Computed values

Within PBEsol ΔSCF on r2SCAN+rVV10 geometries, a surface O atom (bonded to Ga, and to Si of the adsorbate; 0.9 Å below the adsorbate-free surface's top heavy atom) beside the adsorbed product of the step O-Si(OEt)3* + H2O → O-Si(OH)(OEt)2* + EtOH (earlier: Si(OEt)4 binds at O-H and loses OEt as EtOH) on non-crystalline InGaZnO4 carrying 6.9 OH per nm² of surface (coverage = 0.86/nm2) (remark: its lab check passed, but had no case like this; one small patch, and a learned potential made the glass; the surface is metastable, as it has a lower form; the product may have lower forms) is found to have a core-level O 1s binding energy (from the vacuum level of the adsorbate-free surface, calibrated to one measured line) of 535.40 eV and a core-level O 1s binding-energy shift (relative to the substrate's own line) of 0.76 eV.